Computed values

Crystal	Space group	System	Method	Remark	Energy of formation [eV/atom]
AuAgBrI	P3m1	-	DFT-LDA	doubtful: it includes the strain energy of another functional's geometry	-0.2
Ru2Co	Fmmm	-	PET-OMat-S (machine-learned potential)	-	0.4
perovskite barium metastannate	-	Pmmm initial structure	MACE-MPA-0+D3(BJ) (machine-learned potential)	-	-2.5
Nb2O3Se	P3m1	-	SevenNet-0 (machine-learned potential)	doubtful: it includes the strain energy of another functional's geometry	-1.8
Cs2Ca2Cl3Br3	Pmm2	-	optB88-vdW	doubtful: it includes the strain energy of another functional's geometry	-2.5
Ga3Al3As5Sb	P3m1	-	GGA-PBEsol	-	-0.3
CdSr3F8	C2/m	-	PW91	doubtful: it includes the strain energy of another functional's geometry	-3.5
Ce3SnO8	C2/m	-	r²SCAN	-	-3.1